DFT results

At the DFT (r2SCAN) level, CaSe2 (space group I4/mcm) shows a root-mean-square displacement of Ca along one axis at 298 K of 0.105 Å and a root-mean-square displacement of Se along one axis at 298 K of 0.101 Å.

At the r2SCAN+rVV10 level, rhombohedral Bi3InTe6 (space group #160) shows a root-mean-square displacement of Bi along one axis at 298 K of 0.119 Å, a root-mean-square displacement of In along one axis at 298 K of 0.148 Å and a root-mean-square displacement of Te along one axis at 298 K of 0.114 Å.

At the r2SCAN+U level, tetragonal Sr3Cr2O6 (space group #139) shows a root-mean-square displacement of Sr along one axis at 298 K of 0.076 Å, a root-mean-square displacement of Cr along one axis at 298 K of 0.059 Å and a root-mean-square displacement of O along one axis at 298 K of 0.088 Å.

According to r2SCAN+U, MgMnO2 (space group R-3m) has a root-mean-square displacement of Mg along one axis at 298 K of 0.068 Å, a root-mean-square displacement of Mn along one axis at 298 K of 0.071 Å and a root-mean-square displacement of O along one axis at 298 K of 0.070 Å.

According to DFT (r2SCAN), rhombohedral Sc8N5 (space group #166) has a root-mean-square displacement of Sc along one axis at 298 K of 0.064 Å and a root-mean-square displacement of N along one axis at 298 K of 0.069 Å.

According to DFT (r2SCAN), orthorhombic RbBF4 (space group #62) has a root-mean-square displacement of Rb along one axis at 298 K of 0.166 Å, a root-mean-square displacement of B along one axis at 298 K of 0.165 Å and a root-mean-square displacement of F along one axis at 298 K of 0.217 Å.

According to DFT (r2SCAN), MgZn2-type BaMg2 has a root-mean-square displacement of Ba along one axis at 298 K of 0.137 Å and a root-mean-square displacement of Mg along one axis at 298 K of 0.140 Å.

According to r2SCAN+rVV10, tetragonal Sr5Sb3F (space group #140) has a root-mean-square displacement of Sr along one axis at 298 K of 0.119 Å, a root-mean-square displacement of Sb along one axis at 298 K of 0.106 Å and a root-mean-square displacement of F along one axis at 298 K of 0.110 Å.

At the r2SCAN+U level, trigonal Ba2NiFe10Sn2O22 (space group #164) shows a root-mean-square displacement of Ba along one axis at 298 K of 0.089 Å, a root-mean-square displacement of Ni along one axis at 298 K of 0.065 Å, a root-mean-square displacement of Fe along one axis at 298 K of 0.066 Å, a root-mean-square displacement of Sn along one axis at 298 K of 0.058 Å and a root-mean-square displacement of O along one axis at 298 K of 0.078 Å.

According to DFT (r2SCAN), monoclinic Sr2Mg(BO3)2 (space group #12) has a root-mean-square displacement of Sr along one axis at 298 K of 0.080 Å, a root-mean-square displacement of Mg along one axis at 298 K of 0.075 Å, a root-mean-square displacement of B along one axis at 298 K of 0.072 Å and a root-mean-square displacement of O along one axis at 298 K of 0.087 Å.

According to r2SCAN+rVV10, AlTe (space group P63/mmc) has a root-mean-square displacement of Al along one axis at 298 K of 0.120 Å and a root-mean-square displacement of Te along one axis at 298 K of 0.116 Å.

At the DFT (r2SCAN) level, orthorhombic NaTa3O8 (space group #72) shows a root-mean-square displacement of Na along one axis at 298 K of 0.135 Å, a root-mean-square displacement of Ta along one axis at 298 K of 0.058 Å and a root-mean-square displacement of O along one axis at 298 K of 0.078 Å.

According to r2SCAN+U, monoclinic Ag2MgMnO4 (space group #10) has a root-mean-square displacement of Ag along one axis at 298 K of 0.089 Å, a root-mean-square displacement of Mg along one axis at 298 K of 0.075 Å, a root-mean-square displacement of Mn along one axis at 298 K of 0.062 Å and a root-mean-square displacement of O along one axis at 298 K of 0.074 Å.

At the DFT (r2SCAN) level, tetragonal Gd5In3O (space group #140) shows a root-mean-square displacement of Gd along one axis at 298 K of 0.101 Å, a root-mean-square displacement of In along one axis at 298 K of 0.097 Å and a root-mean-square displacement of O along one axis at 298 K of 0.095 Å.

According to DFT (r2SCAN), orthorhombic Co3C (space group #62) has a root-mean-square displacement of Co along one axis at 298 K of 0.068 Å and a root-mean-square displacement of C along one axis at 298 K of 0.084 Å.

At the DFT (r2SCAN) level, CaMnOSe (space group Cmc21) shows a root-mean-square displacement of Ca along one axis at 298 K of 0.099 Å, a root-mean-square displacement of Mn along one axis at 298 K of 0.109 Å, a root-mean-square displacement of O along one axis at 298 K of 0.098 Å and a root-mean-square displacement of Se along one axis at 298 K of 0.100 Å.

At the DFT (r2SCAN) level, BeCdSi2P4 (space group I-4) shows a root-mean-square displacement of Be along one axis at 298 K of 0.094 Å, a root-mean-square displacement of Cd along one axis at 298 K of 0.094 Å, a root-mean-square displacement of Si along one axis at 298 K of 0.076 Å and a root-mean-square displacement of P along one axis at 298 K of 0.078 Å.

At the DFT (r2SCAN) level, bixbyite Sc2O3 shows a root-mean-square displacement of Sc along one axis at 298 K of 0.061 Å and a root-mean-square displacement of O along one axis at 298 K of 0.069 Å.

At the r2SCAN+U level, monoclinic AlMoO3 (space group #11) shows a root-mean-square displacement of Al along one axis at 298 K of 0.063 Å, a root-mean-square displacement of Mo along one axis at 298 K of 0.060 Å and a root-mean-square displacement of O along one axis at 298 K of 0.074 Å.

According to DFT (r2SCAN), FeB-type LaCu has a root-mean-square displacement of La along one axis at 298 K of 0.117 Å and a root-mean-square displacement of Cu along one axis at 298 K of 0.124 Å.

At the DFT (r2SCAN) level, pyrite-type RuO2 shows a root-mean-square displacement of Ru along one axis at 298 K of 0.044 Å and a root-mean-square displacement of O along one axis at 298 K of 0.058 Å.

According to r2SCAN+rVV10, spinel Y2CdS4 has a root-mean-square displacement of Y along one axis at 298 K of 0.099 Å, a root-mean-square displacement of Cd along one axis at 298 K of 0.109 Å and a root-mean-square displacement of S along one axis at 298 K of 0.100 Å.

At the r2SCAN+U level, rhombohedral InCrO3 (space group #148) shows a root-mean-square displacement of In along one axis at 298 K of 0.062 Å, a root-mean-square displacement of Cr along one axis at 298 K of 0.055 Å and a root-mean-square displacement of O along one axis at 298 K of 0.069 Å.

According to DFT (r2SCAN), η-W4Ni2C has a root-mean-square displacement of W along one axis at 298 K of 0.053 Å, a root-mean-square displacement of Ni along one axis at 298 K of 0.061 Å and a root-mean-square displacement of C along one axis at 298 K of 0.060 Å.

At the DFT (r2SCAN) level, SrGeO3 (space group Pm-3m) shows a root-mean-square displacement of Sr along one axis at 298 K of 0.067 Å, a root-mean-square displacement of Ge along one axis at 298 K of 0.050 Å and a root-mean-square displacement of O along one axis at 298 K of 0.082 Å.

According to r2SCAN+U, rhombohedral Cu3Ni(OH)6Cl2 (space group #166) has a root-mean-square displacement of Cu along one axis at 298 K of 0.094 Å, a root-mean-square displacement of Ni along one axis at 298 K of 0.086 Å, a root-mean-square displacement of O along one axis at 298 K of 0.095 Å, a root-mean-square displacement of H along one axis at 298 K of 0.155 Å and a root-mean-square displacement of Cl along one axis at 298 K of 0.116 Å.

According to DFT (r2SCAN), Mn5Ge3 (space group P63/mcm) has a root-mean-square displacement of Mn along one axis at 298 K of 0.082 Å and a root-mean-square displacement of Ge along one axis at 298 K of 0.074 Å.

At the r2SCAN+U level, CrVO4-type VPO4 shows a root-mean-square displacement of V along one axis at 298 K of 0.063 Å, a root-mean-square displacement of P along one axis at 298 K of 0.059 Å and a root-mean-square displacement of O along one axis at 298 K of 0.076 Å.

At the DFT (r2SCAN) level, orthorhombic TlMoO2(PO4) (space group #70) shows a root-mean-square displacement of Tl along one axis at 298 K of 0.175 Å, a root-mean-square displacement of Mo along one axis at 298 K of 0.090 Å, a root-mean-square displacement of P along one axis at 298 K of 0.083 Å and a root-mean-square displacement of O along one axis at 298 K of 0.126 Å.

According to DFT (r2SCAN), Mg3MoN4 (space group Pmn21) has a root-mean-square displacement of Mg along one axis at 298 K of 0.078 Å, a root-mean-square displacement of Mo along one axis at 298 K of 0.058 Å and a root-mean-square displacement of N along one axis at 298 K of 0.075 Å.

At the DFT (r2SCAN) level, tetragonal TaMoN (space group #129) shows a root-mean-square displacement of Ta along one axis at 298 K of 0.048 Å, a root-mean-square displacement of Mo along one axis at 298 K of 0.045 Å and a root-mean-square displacement of N along one axis at 298 K of 0.058 Å.

According to DFT (r2SCAN), rhombohedral CaSnB2S6 (space group #148) has a root-mean-square displacement of Ca along one axis at 298 K of 0.115 Å, a root-mean-square displacement of Sn along one axis at 298 K of 0.096 Å, a root-mean-square displacement of B along one axis at 298 K of 0.101 Å and a root-mean-square displacement of S along one axis at 298 K of 0.122 Å.